According to HSE06, Cr on Al's site in rhombohedral LaAlO3 in R-3c (in its lowest form at each charge) (remark: rough, as the host's stress is far from linear; the supercell may bias an open shell's anisotropy; it may have changed its form; not checked against measurements) has a change in formation energy at -2% biaxial strain in the (001) plane (charge +2, Fermi level at the valence band top) of 99 meV.

According to HSE06, a Sr_Zr-F_O pair in monoclinic zirconium(IV) oxide (minimum-energy configuration at every charge state) (remark: it may have changed its form; not checked against measurements) has a change in formation energy at -2% biaxial strain in the (001) plane (charge -1, Fermi level at the valence band top) of 460 meV.